First-principles data

r²SCAN on HSE06 geometries run on wurtzite GaN (space group P63mc), Zn on Ga's site next to Zn on Ga's site, charge -1, spin 1/2, about Cs symmetry, nucleus: Ga with 4 N at 1.92 to 1.95 Å, 3.7 Å from the atom with the most spin, mean of 2 alike (remark: the isotropic part lacks core polarization; in a test radical the isotropic part was over 25% off the all-electron value) finished: gallium-69 contact hyperfine constant = -21.9 MHz, anisotropic part (A∥ − a_iso)/2 of the ⁶⁹Ga hyperfine interaction = 0.42 MHz
PBEsol on HSE06 geometries run on ZB gallium arsenide, defect pair of a gallium-on-arsenic antisite and an arsenic-on-gallium antisite (Ga_{As}–As_{Ga}), charge -1, spin 1/2, about C3v symmetry, nucleus: Ga with 4 As at 2.45 to 2.46 Å, 9.32 Å from the atom with the most spin (remark: this charge is never the stable one; rough, as it's sensitive to the k-mesh; the isotropic part lacks core polarization) finished: gallium-69 contact hyperfine constant = 26.5 MHz, anisotropic part (A∥ − a_iso)/2 of the ⁶⁹Ga hyperfine interaction = 0.28 MHz
DD-PBE0 on HSE06 geometries run on β-Ga2O3 (space group C2/m), N on O's site next to S on O's site, charge 0, spin 1/2, on the O site with 3 Ga at a mean 1.91 Å and the O site with 3 Ga at a mean 1.87 Å, about C1 symmetry, nucleus: Ga with 1 N at 1.94 Å and 5 O at 1.95 to 2.14 Å, 1.94 Å from the atom with the most spin (remark: this charge is never the stable one; the isotropic part lacks core polarization) finished: gallium-69 contact hyperfine constant = -113 MHz, anisotropic part (A∥ − a_iso)/2 of the ⁶⁹Ga hyperfine interaction = 1.83 MHz
PBEsol on HSE06 geometries run on zinc blende gallium phosphide (space group F-43m), manganese incorporated on the gallium sublattice (Mn_{Ga}), charge 0, spin 2, about C3v symmetry, nucleus: Ga with 4 P at 2.33 to 2.36 Å, 3.9 Å from the atom with the most spin, mean of 6 alike (remark: the isotropic part lacks core polarization) finished: gallium-69 contact hyperfine constant = 20.7 MHz, anisotropic part (A∥ − a_iso)/2 of the ⁶⁹Ga hyperfine interaction = 1.07 MHz